According to r²SCAN, CaNiCo₂O₆ (P6₃/m, No. 176) has a bulk modulus B0 of 132 GPa.